| Crystal | Case | Theory | Remark | Nitrogen incorporation energy with uptake of NH3 and release of H2O [eV per N] |
|---|---|---|---|---|
| a free-standing (100) film of 6 cation layers cut from polar orthorhombic (Pca21) HfO2 | polar axis c, 1×2 cell, bare, doped with 2 N for O and 1 O vacancy per 51 Å² cell, dopants in the middle layers | one-shot HSE06 on r2SCAN+rVV10 orbitals and geometries | not checked against measurements; the doped film is only metastable | 3.148 |